Calculated properties

Calculations on CsRbSe in P4/nmm with a thermal average over PBEsol's bands (fitted to HSE06's) yield a HSE06 conductivity effective mass of electrons of 0.298 m₀. Calculations on B1 zinc oxide (carriers: electrons) with a thermal average over PBEsol's bands (fitted to HSE06's) yield a HSE06 conductivity effective mass of electrons of 0.237 m₀. Calculations on Ca3TeO6 (calcium orthotellurate) in R3 (carriers: electrons) with a thermal average over PBEsol's bands (fitted to HSE06's) yield a HSE06 conductivity effective mass of electrons of 0.591 m₀. Calculations on RbInO2 in P63/mmc (carriers: electrons) with a thermal average over PBEsol's bands (fitted to HSE06's) yield a HSE06 conductivity effective mass of electrons of 0.313 m₀. With a thermal average over PBEsol's bands (fitted to HSE06's), we obtain for RbInTe2 in I4/mcm (carriers: electrons) a HSE06 conductivity effective mass of electrons of 0.318 m₀. Calculations on Pb2SeBr2 in P-3m1 (carriers: electrons) with a thermal average over PBEsol's bands (fitted to HSE06's, with spin-orbit coupling) yield a HSE06 conductivity effective mass of electrons of 0.301 m₀. Calculations on GaSe (gallium selenide) in P-3m1 (carriers: electrons) with a thermal average over PBEsol's bands (fitted to HSE06's) yield a HSE06 conductivity effective mass of electrons of 0.155 m₀.